Simulation summary

transition-state theory on rev-vdW-DF2//r2SCAN+rVV10 gives the reaction O-H* + MoO2Cl2 → O-MoO2Cl* + HCl at a full inhibitor layer of 3-hexyne (bound by hexyne + H* → C6H11*; 2.5 per nm²), less one molecule per cell, on amorphous HfO2 surface with an OH density of 6.7 nm⁻² (1.19 nm² supercell, gas pressure 10 Pa) (remark: not checked against measurements; one patch of a glass that a learned potential made; with estimated vibrations) an Arrhenius-form activation energy for release of the gaseous product from the surface at 400 °C of 0.44 eV and a lg(k_des/s⁻¹) for gaseous product desorption, T = 400 °C of 12.4.
transition-state theory on r2SCAN+rVV10 gives the reaction OMe* + MoOCl4 → Cl* + MoOCl3(OMe) on α-cristobalite SiO2(101) with 4.9 OCH3 per nm² (1.63 nm² cell, gas at 10 Pa) (remark: this method missed its lab check on sticking probabilities) an Arrhenius activation energy referenced to the adsorbed state at 250 °C of 1.35 eV, a log10(A / s⁻¹) for the reaction from the adsorbed state at 250 °C of 11.8, a log10 of the forward rate constant from the adsorbed state (s⁻¹) at 250 °C of -1.2, a log k_b (base 10, backward reaction, s⁻¹) at 250 °C of 1.9 and a log10 of the reactive sticking probability at 250 °C of -12.6.
transition-state theory on optB88-vdW//r2SCAN+rVV10 gives tricarbonyl(trimethylenemethane)ruthenium adsorbed on a full inhibitor layer of butyltrihydroxysilane (bound by Si(nBu)(OH)3 → SiC4H11O3* + ½ H2; 5.1 per nm²) on bare Ru(0001) surface (1.57 nm² periodic slab model) (remark: not checked against measurements; with estimated vibrations) a decadic logarithm of the molecular desorption rate constant in s⁻¹ at 150 °C of 12.4.
rev-vdW-DF2//r2SCAN+rVV10 gives bis(ethylcyclopentadienyl)ruthenium adsorbed on a full inhibitor layer of (dimethylamino)trimethylsilane (bound by SiMe3(NMe2) → SiC3H9* + C2H6N*; 1.2 per nm²), less one molecule per cell, on O-precovered W(110) (θ = 0.5 ML, threefold hollows, 2×1 structure) (1.70 nm² periodic slab model) (remark: not checked against measurements) an adsorption energy for molecular (undissociated) adsorption, negative if favorable of -1.01 eV.
transition-state theory on r2SCAN+rVV10 predicts that the reaction Ru(C6H6)(chd) → C12H13Ru* + H* (by C-H scission; Ru(C6H6)(chd) = (benzene)(1,3-cyclohexadiene)ruthenium) at a full inhibitor layer of aniline (bound by aniline → C6H6N* + ½ H2; 5.4 per nm²) on bare Cu(111) (1.48 nm² cell, gas at 10 Pa) (remark: not checked against measurements; a surface atom is drawn up, over an unknown barrier; from a constrained structure, not a true saddle; with estimated vibrations) has an Arrhenius activation energy referenced to the adsorbed state at 250 °C of 3.31 eV, a log10(A / s⁻¹) for the reaction from the adsorbed state at 250 °C of 13.5, a log10 of the forward rate constant from the adsorbed state (s⁻¹) at 250 °C of -18.4 and a log10 of the reactive sticking probability at 250 °C of -32.8.
HSE06-D3(BJ)//r2SCAN+rVV10 predicts that the reaction N-H* + RuCp2 → N-Ru(C5H5)* + CpH (RuCp2 = bis(cyclopentadienyl)ruthenium) on β-phase Si3N4 (0001) facet with areal densities [Si-H] = 6.0 nm⁻² and [NH] = 6.0 nm⁻² (1.50 nm² periodic slab model) (remark: not checked against measurements; other bonds change too) has an overall reaction energy, separated reactants to separated products of 1.66 eV.
transition-state theory on r2SCAN+rVV10 gives the reaction [C6H6N]* + InMe3 → Me* + [C6H6N]InMe2 (InMe3 = trimethylindium) at a full inhibitor layer of aniline (bound by aniline → C6H6N* + ½ H2; 4.5 per nm²) on bare TiN(100) (1.78 nm² cell, gas at 10 Pa) (remark: not checked against measurements; no saddle was found; the products lie above the transition state; with estimated vibrations) a log10 of the reactive sticking probability at 250 °C of -16.8.